Computed values

| crystal | space group | system | functional | remark | net spin moment [μB/atom] |
|---|---|---|---|---|---|
| tetragonal B2 Co1 Fe2 | P4/mbm | - | PBEsol+SOC | - | 0.84 |
| EuPd5 | Cmmm | - | optPBE-vdW | - | 1.09 |
| cubic Ir3 Mn1 | Pm-3m | (111) facet, 6.5 Å film | BEEF-vdW | - | 0.74 |
| hexagonal Al2 Fe3 Si1 | P63/mmc | (10-10) facet, 8.3 Å film | HSE06 | - | 1.20 |
| orthorhombic Mn1 Pt5 | Cmmm | - | HSE06 | - | 0.96 |
| orthorhombic Co4 Ni1 Ru1 | Amm2 | (010) facet, 5.0 Å film | HSE06 | - | 1.78 |
| monoclinic Co4 Pt3 Rh1 | C2/m | (010) facet, 6.6 Å film | PBEsol | - | 1.17 |
| tetragonal Au4 Mn3 | I4/mmm | (110) facet, 11.7 Å film | r2SCAN | not the ground state | 1.89 |
| trigonal manganese ditelluride | P-3m1 | two-dimensional crystal, 2 layers | LDA (VWN) | - | 0.94 |
| orthorhombic barium vanadium trisulfide | - | (110) facet, 23.0 Å film | HSE06 | - | 0.20 |
| Fe4Ni | R-3m | (10-11) surface, 4.2 Å film | LDA | - | 2.38 |
| monoclinic Ag1 Co3 Cu3 | Cm | - | LDA | - | 0.66 |